1. MnFeB₂(010) slab (space group Amm2), 4.3 Å film: PET-OMat-S (machine-learned potential) surface formation energy 3.2 J/m2
2. corundum-type vanadium trioxide, Zr_V, 1 in 16: HISS DOS within ~0.4 eV of EF 0.079 states/eV per atom, degree of spin polarisation around EF 99.91 %, total spin moment ms of the cell 31 μB, highest spin magnetic moment among all atomic sites 1.763 μB
3. TiMn₂Sb (space group Fm3̄m), neutral V_Sb, 32-atom cell, from the pure elements: DFT-r2SCAN (remark: doubtful) formation enthalpy 2.4 eV
4. SrCa₂In₂Ge(010) slab (space group Cmcm), 17.5 Å film: HISS DOS within ~0.2 eV of EF 0.293 states/eV per atom
5. FeCo₃Ni₃(101̄0) slab (space group P6₃/m), 11.3 Å film: DFT-r2SCAN mean nearest-neighbour distance 2.429 Å, separation of the film's two opposite outermost atomic planes 10.61 Å, shortest interatomic distance d_min 2.373 Å
6. Sc4Pb5Ge3 (space group Cm): DFT-HSE06 theoretical band-gap energy 0.0 eV
7. Rh₄Pt₅, slab cut parallel to the (110) plane, about 12 Å thick ({100} on the underlying cubic axes), with Ni for the outermost Pt: DFT-r2SCAN DOS within ~0.2 eV of EF 1.211 states/eV per atom, degree of spin polarisation around EF -4.23 %, highest spin magnetic moment among all atomic sites 1.236 μB
8. InGaNAs (space group R3m): DFT-PBEsol (remark: without LO-TO splitting) highest-frequency Γ mode without LO–TO splitting 548 cm^-1